Compound, Space group, System, Functional, Remark, Result
WY3O7, C2221, "N_O (site 2 of 5), 1 out of 28", HSEsol, -, density of states within about 0.4 eV of the Fermi level 0.169 states/eV per atom
Pb2FeLiO6, R3, "Vac_Fe^{0}, 40 atoms per supercell", PBEsol, -, density of states within about 0.4 eV of the Fermi level 0.204 states/eV per atom; spin polarisation near the Fermi level -86.48 %; net spin moment of the cell 6.049 μB; largest spin moment on one atom 1.609 μB
hexagonal GaMn3, -, "Fe_Ga, 1 out of 6", PBEsol, "not the ground state; doubtful: the cells may be in different spin or electronic states, so their differences needn't come from the stated change", density of states within about 0.4 eV of the Fermi level 1.205 states/eV per atom; spin polarisation near the Fermi level 2.91 %; net spin moment of the cell 3.95 μB; largest spin moment on one atom 1.819 μB
AgAuLa6, C2/m, "Pt_Ag, 1 out of 4", HSE06, -, density of states within about 0.4 eV of the Fermi level 1.103 states/eV per atom
VTaGe, P-62m, -, HSE06, -, density of states within about 0.4 eV of the Fermi level 0.174 states/eV per atom; spin polarisation near the Fermi level -17.32 %; largest spin moment on one atom 1.669 μB
Al2TiBa3O9, P-3m1, -, PBEsol, "doubtful: the average over energy may be far from the value at the Fermi level itself, and can even change the other way", density of states within about 0.4 eV of the Fermi level 0.704 states/eV per atom
Sn3Pd2RhY3, P31m, -, PBEsol, "doubtful: the k-mesh, or the interpolation on it, may be too coarse", density of states within about 0.4 eV of the Fermi level 0.410 states/eV per atom
La2ZnO2, I4/mmm, "C substituting for O, 1 in 10", HSE12s, -, density of states within about 0.4 eV of the Fermi level 0.274 states/eV per atom
CuNiY, Pmma, "Y_Cu^{0}, 24 atoms per supercell", PBEsol, -, density of states within about 0.4 eV of the Fermi level 0.706 states/eV per atom
Pt2Ru2Mo2WTa, Cmmm, -, OFR2, -, density of states within about 0.4 eV of the Fermi level 0.664 states/eV per atom
Ti5Ru4Ga, P4/mmm, "Sn substituting for Ga, 1 in 4", HSE12s, -, density of states within about 0.4 eV of the Fermi level 0.382 states/eV per atom
CdO, Fm-3m, -, LDA+U+SOC, -, density of states within about 0.4 eV of the Fermi level 0.272 states/eV per atom